Within ωB97M-V//ωB97X-D3(BJ), the removal of one fluorine atom from an isolated ScOF molecule to leave ScO (remark: not checked against measurements) is found to have a BDE(0 K) of 6.09 eV.
Within CCSD(T)//ωB97X-D3(BJ), the gas-phase dissociation AlCl(NHtBu) → AlCl + NHtBu (remark: not checked against measurements) is found to have a BDE(0 K) of 2.23 eV.
Within PBE0-D3(BJ)//ωB97X-D3(BJ), the gas-phase dissociation SiCl3(acac) → SiCl2(acac) + Cl (acac: acetylacetonato) (remark: not checked against measurements) is found to have a BDE(0 K) of 2.84 eV.
the reaction GaCl2(OCH2CF3)(g) → GaCl2(g) + OCH2CF3(g) was studied in PBE0-D3(BJ)//ωB97X-D3(BJ) (remark: not checked against measurements), where its BDE(0 K) equals 3.54 eV.
the removal of one bromine atom from an isolated WCl2Br3 molecule to leave WCl2Br2 was studied in B2GP-PLYP-D3(BJ)//ωB97X-D3(BJ) (remark: not checked against measurements), where its BDE(0 K) equals 2.29 eV.
the gas-phase dissociation i-C3F7 → CF3CF + CF3 (parent molecule: heptafluoroisopropyl radical) was studied in r2SCAN-D4//ωB97X-D3(BJ) (remark: not checked against measurements), where its BDE(0 K) equals 3.91 eV.
the removal of one chlorine atom from an isolated CoCl2Br molecule to leave CoClBr was studied in PBE0-D3(BJ)//ωB97X-D3(BJ) (remark: not checked against measurements), where its BDE(0 K) equals 1.97 eV.
the removal of one bromine atom from an isolated BBr2 molecule to leave BBr was studied in B2GP-PLYP-D3(BJ)//ωB97X-D3(BJ) (remark: not checked against measurements), where its BDE(0 K) equals 2.86 eV.